rhombohedral HgLiKAs (R3m)
functional: r2SCAN
ρ_calc: 4.987 g/cm³
unit cell dimension a: 4.513 Å
lattice parameter c: 18.20 Å
mean bond length between the Hg site and its 6 nearest neighbours: 2.874 Å

rhombohedral Al2Ga4PSb5 (R3), biaxially strained by -4.5% in the (10-10) plane, cell otherwise fixed
functional: HSE06
calculated smallest valence-to-conduction band gap at the same k-point: 0.678 eV
E_strained − E_unstrained: 56.00 meV/atom
average in-plane stress (σxx + σyy)/2 (tensile > 0): -7.739 GPa